Calculated properties

PBEsol predicts that an Au_{Pt} center (12-fold site) in Pt2Co in P-62m, No. 189 (1 in every 18 substituted) has a substitution energy E_sub of 0.6 eV.

HSE06 predicts that a C_{O} center in Sn3La5O in P6_3/mcm, No. 193 (1 in every 4 substituted) (remark: doubtful: it includes the strain energy of another functional's geometry) has a substitution energy E_sub of 5.1 eV.

LDA gives N substituting for O (1-fold site) in BaYP2O8 in P-3m1 (1 in 24) (remark: doubtful: it includes the strain energy of another functional's geometry) a substitution energy E_sub of 4.4 eV.

r2SCAN gives a Cd_{Cu} center in Cu2YO4 in C2/c, No. 15 (1 in every 8 substituted) a substitution energy E_sub of -0.3 eV.

r2SCAN gives As substituting for S in Zn5SSe3Te in R3m (1 in 4) a substitution energy E_sub of 1.9 eV.

r2SCAN predicts that a Pd_{Ni} center (site 2 of 3) in Ni7Pt5 in C2/m, No. 12 (1 in every 21 substituted) has a substitution energy E_sub of 0.1 eV.

PBEsol gives Hf substituting for U in UWB4 in Cmmm (1 in 4) a substitution energy E_sub of -0.3 eV.

OFR2 predicts that a Hg_{Ga} center (next to 8 Ir and 4 V) in Ga3Ir4V in C2/m, No. 12 (1 in every 12 substituted) (remark: doubtful: it includes the strain energy of another functional's geometry) has a substitution energy E_sub of 2.3 eV.

r²SCAN+D3(BJ) predicts that a Ru_{In} center in monoclinic indium germanate (1 in every 6 substituted) has a substitution energy E_sub of 3.5 eV.

PBEsol predicts that a Mn_{Ge} center (site 1 of 5) in Ge7C in Pmm2, No. 25 (1 in every 56 substituted) has a substitution energy E_sub of 1.5 eV.

HSE06 predicts that a Pb_{Ag} center in AgY4 in I4/m, No. 87 (1 in every 5 substituted) has a substitution energy E_sub of -0.7 eV.

vdW-DF3-opt1 predicts that a Sb_{Se} center (site 1 of 2) in InScSe2 in R3m, No. 160 (1 in every 26 substituted) (remark: doubtful: it includes the strain energy of another functional's geometry) has a substitution energy E_sub of 2.3 eV.

r²SCAN+SOC predicts that a Sb_{Mo} center (site 1 of 3) in Mo5WN6 in R32, No. 155 (1 in every 20 substituted) (remark: doubtful: it includes the strain energy of another functional's geometry) has a substitution energy E_sub of 3.9 eV.

HSE06 predicts that an As_{Te} center (site 2 of 2) in SrBaTe2 in R3m, No. 160 (1 in every 14 substituted) has a substitution energy E_sub of 2.7 eV.

rVV10 predicts that As substituting for Te (site 1 of 2) in TiTe2 in P63mc (1 in 16) has a substitution energy E_sub of 0.6 eV.

PBEsol gives a Nb_{Ti} center in ZnPd2Ti in I4/mmm, No. 139 (1 in every 8 substituted) a substitution energy E_sub of 1.2 eV.

AM05 gives a Tl_{Al} center (next to 2 Al and 10 Pt) in Al3Pt5 in Pbam, No. 55 (1 in every 12 substituted) (remark: doubtful: it includes the strain energy of another functional's geometry) a substitution energy E_sub of 2.8 eV.

BEEF-vdW gives a Cu_{Pd} center in In4Ag2PdBa in R-3m, No. 166 (1 in every 4 substituted) (remark: doubtful: it includes the strain energy of another functional's geometry) a substitution energy E_sub of 1.2 eV.

vdW-DF-cx gives a Si_{N} center (next to 2 Ga and 2 In) in Ga4InN5 in Imm2, No. 44 (1 in every 15 substituted) (remark: doubtful: it includes the strain energy of another functional's geometry) a substitution energy E_sub of 4.6 eV.

SevenNet-l3i5 (machine-learned potential) gives an Ag_{Sr} center in SnSrSeTe in Pmm2, No. 25 (1 in every 8 substituted) a substitution energy E_sub of 3.7 eV.

PET-MAD-S 1.6 (machine-learned potential) predicts that a Sn_{Ge} center in Cu3Ca2Ge in P6_3/mmc, No. 194 (1 in every 6 substituted) has a substitution energy E_sub of 0.2 eV.

LDA gives a Ni_{Fe} center (12-fold site) in GaFe5P in P4/mmm, No. 123 (1 in every 20 substituted) (remark: doubtful: it includes the strain energy of another functional's geometry) a substitution energy E_sub of -0.1 eV.

PET-OMat-S (machine-learned potential) gives a P_{S} center in Cu2MgSiS2Se2 in C2, No. 5 (1 in every 8 substituted) a substitution energy E_sub of 1.2 eV.

HSE06 predicts that an As_{Si} center in AlCuBaSi2 in I-4m2, No. 119 (1 in every 10 substituted) has a substitution energy E_sub of -0.4 eV.

MACE-MPA-0 (machine-learned potential) gives an Au_{Cu} center in CuRh3Y2 in R-3m, No. 166 (1 in every 4 substituted) a substitution energy E_sub of -0.4 eV.

r²SCAN+SOC predicts that a Li_{Pd} center in AuPdTi6 in Pm-3, No. 200 (1 in every 4 substituted) has a substitution energy E_sub of 2.8 eV.

r2SCAN predicts that a Bi_{Pb} center (site 1 of 3) in Sn2CdPb3Se6 in P1, No. 1 (1 in every 6 substituted) (remark: doubtful) has a substitution energy E_sub of 1.3 eV.

BLYP gives a Zn_{Ge} center (4-fold site) in germanium nitride (Ge3N4) in I4_1/amd, No. 141 (1 in every 12 substituted) (remark: doubtful: it includes the strain energy of another functional's geometry) a substitution energy E_sub of 1.7 eV.

r²SCAN+SOC predicts that an In_{Hg} center (9-fold site) in Hg3Ca5 in Fmmm, No. 69 (1 in every 12 substituted) (remark: doubtful: it includes the strain energy of another functional's geometry) has a substitution energy E_sub of 0.4 eV.

r²SCAN+rVV10 gives a Ti_{In} center in InCd2AgS4 in I-42m, No. 121 (1 in every 5 substituted) a substitution energy E_sub of -1.2 eV.

PBEsol predicts that an In_{Al} center in AlMoW2 in P4_2/mmc, No. 131 (1 in every 8 substituted) has a substitution energy E_sub of 1.7 eV.

r2SCAN gives an Y_{Np} center in neptunium nitride (NpN) in Fm-3m, No. 225 (1 in every 16 substituted) (remark: doubtful) a substitution energy E_sub of -0.8 eV.